* Hf4TiSSe9 [Cm], sheet, 1 layer: HSEsol VBM depth below vacuum 6.05 eV
* Hf2Nb2CN3 [P2/m, No. 10], (110) surface, 5.3 Å film: HSE DOS near EF (about ±0.2 eV) 0.189 states/eV per atom
* Ag3Pd3InSb [Imm2, No. 44]: GGA-PBEsol ΔHf -0.21 eV/atom
* Y3Ge2 [P4/mbm, No. 127], (101) surface, 5.5 Å film: AM05 DOS near EF (about ±0.2 eV) 1.170 states/eV per atom
* YAu2Ga2 [Cmme, No. 67]: BEEF-vdW DOS near EF (about ±0.4 eV) 0.444 states/eV per atom
* Hf2Zr2S7Se [P3m1], neutral S vacancy (site 6 of 7), 48-atom cell: HLE16 (remark: doubtful) total magnetic moment per cell 1.951 Bohr magnetons
* K2AuBr4 [P4/mmm, No. 123]: WC ΔHf -1.17 eV/atom
* Co3Ni2Cu3 [R3m, No. 160]: r2SCAN+rVV10 (remark: doubtful: it includes the strain energy of another functional's geometry) ΔHf 0.06 eV/atom
* orthorhombic LaInO3 [Pnma, No. 62], As_{O} (3-fold site), 1 in 24: DSH (remark: doubtful) calculated maximum gap around the Fermi energy 2.148 eV
* AgNiTe2 [R-3m], Pb substituting for Ag, 1 in 7: DFT-LDA DOS near EF (about ±0.4 eV) 0.602 states/eV per atom
* La5In3O [Fmmm, No. 69], Pb_{In} (9-fold site), 1 in 12: DFT-LDA DOS near EF (about ±0.4 eV) 1.043 states/eV per atom
* GaAl3P3Sb [Cm, No. 8]: SevenNet-l3i5 (machine-learned potential) volume 22.8 Å3/atom
* LaIr2O6 [P-31m]: optB88-vdW DOS near EF (about ±0.4 eV) 0.736 states/eV per atom, spin polarisation of the electronic states near the Fermi level -10.06 %, maximum site-projected spin moment 0.572 Bohr magnetons
* ordered ZnSe0.5Te0.5 [P3m1, No. 156], neutral Te_{Zn} (next to 3 Se and 1 Te), 36-atom cell, from the pure elements: HSE defect formation enthalpy ΔHf 3.57 eV
* HgSb2 [I4_1/amd, No. 141], (110) surface, 4.1 Å film: GGA-PBEsol calculated bandgap energy 0.52 eV
* PbO2 [Pnma], Au substituting for Pb, 1 in 8: DFT-LDA DOS near EF (about ±0.4 eV) 0.184 states/eV per atom